Computed values

At the DFT (LDA) level, Ti_Hf⁰ in hafnium titanate (Pnc2, #30) (24 atoms per supercell) shows a calculated widest gap near the Fermi level of 2.743 eV and a calculated gap between filled and empty levels of 2.743 eV. Experiment gives HfTiO4 (orthorhombic, Pbcn) an optical gap of 3.42 eV (film, annealed, indirect allowed transition, XPS Hf:Ti 0.38:0.62, optical absorption).
According to r²SCAN+D3(BJ), Si substituting for Te (6-fold site) in rhombohedral Bi2Te3 (R-3m) (1 in 21) has a substitution energy of 3.04 eV.
At the r²SCAN+SOC level, C_Se in Zr₃Se₂ (I4/mmm, #139) (doped with 6.25% carbon) shows a density of states within about 0.4 eV of the Fermi level of 0.480 states/eV per atom.
According to PET-OMat-S (machine-learned potential), TiCu₃Ag₅ (Imm2, #44) has a volume of 15.8 Å³/atom.
At the optPBE-vdW level, V_In⁰ (site 1 of 2) in Ti₅AuIn₄ (P4/mmm, #123) (40-atom supercell, elemental reference states) (remark: doubtful: it includes the strain energy of another functional's geometry) shows a defect formation energy of 2.04 eV.
At the HISS level, the Zn₂In₃(1 0 0) surface (P4/mbm, #127) (d_slab = 10.8 Å) shows a work function of 4.22 eV.
According to hybrid DFT (HSE06), MgNiN (P4/mmm, #123) (remark: doubtful) has a net moment of 0.34 μB/atom.
According to DFT-PBEsol, Sr₄Ga₂SiGeN₂ (Pm, #6) has a volume of 22.6 Å³/atom.